Mn6GeSi in C2/m by r2SCAN → shear modulus μ 65 GPa, Young's modulus (Y) 153 GPa
Ca-Rh-Bi compound CaRhBi2 in Cmcm, #63 by r2SCAN+rVV10 → shear modulus μ 20 GPa, Young's modulus (Y) 55 GPa
HgCdSbCl in Pmma, #51 by r2SCAN+rVV10 → shear modulus μ 8 GPa, Young's modulus (Y) 21 GPa
Os2Ge (osmium germanide) in Pnma, #62 by r2SCAN → shear modulus μ 128 GPa, Young's modulus (Y) 336 GPa
Sc2Zr2N3 in C2/m by r2SCAN → shear modulus μ 115 GPa, Young's modulus (Y) 284 GPa
SnSb4Se4 in P-3m1, #164 by r2SCAN+rVV10 → shear modulus μ 22 GPa, Young's modulus (Y) 55 GPa
U-Ru-Pt compound URu2Pt in P4/mmm, #123 by r2SCAN → shear modulus μ 108 GPa, Young's modulus (Y) 283 GPa
K2Cd3GeP4 in Cm by r2SCAN → shear modulus μ 21 GPa, Young's modulus (Y) 53 GPa
Ti12Ga3Ge in Pmmm by r2SCAN → shear modulus μ 67 GPa, Young's modulus (Y) 170 GPa
LiCrTiO4 in P4322 by r2SCAN+U → shear modulus μ 77 GPa, Young's modulus (Y) 195 GPa
Ti-Pt-Cu compound TiPt2Cu in I4/mmm, #139 by r2SCAN → shear modulus μ 94 GPa, Young's modulus (Y) 249 GPa
La2GaTe (lanthanum gallium telluride) in R-3m, #166 by r2SCAN+rVV10 → shear modulus μ 24 GPa, Young's modulus (Y) 62 GPa